First-principles data

Calculations on a loss peak (mostly the Si-H stretch of SiH2 bonded to two Si) in the infrared difference spectrum (after less before, reacting groups only, field normal to the surface, 20 cm-1 line width) of the step H* + H* → H2(g) (with one atom from each of two neighbouring top atoms that aren't dimerised (SiH-H and GeH-H); each site atom also has an outer H) on H-terminated Si(001)-(2×1) (cell area 2.4 nm²) with r²SCAN+rVV10 (remark: not checked against measurements; this method's intensities are noisy on Si and Ge, and weak ones by twofold or more; the product may have lower forms) yield an infrared intensity lost (per cell, as that of one line of the same height) of 10 km/mol.
Calculations on a loss peak (mostly the O-H stretch of OH bonded to Si) in the infrared difference spectrum (after less before, reacting groups only, field normal to the surface, 20 cm-1 line width) of the step O-H* + Hf(NEtMe)4 → O-Hf(NEtMe)3* + HNEtMe on amorphous SiO2 surface carrying 4.1 × 10¹⁴ OH/cm² (cell area 1.5 nm²) with r²SCAN+rVV10 (remark: not checked against measurements; one small patch, and a learned potential made the glass; the product may have lower forms) yield an infrared intensity lost (per cell, as that of one line of the same height) of 60 km/mol.
Calculations on a loss peak (mostly the scissor of NH2 bonded to Si) in the infrared difference spectrum (after less before, reacting groups only, field normal to the surface, 20 cm-1 line width) of the step N-MoF5* + NH3 → N-MoF4(NH2)* + HF (earlier: MoF6 binds at N-H and loses F as HF; one surface proton had also moved) on (0001)-oriented β-Si3N4 with 6.0 NH2 and 6.0 NH surface species per nm² (cell area 1.5 nm²) with r²SCAN+rVV10 (remark: not checked against measurements; the product may have lower forms) yield an infrared intensity lost (per cell, as that of one line of the same height) of 76 km/mol.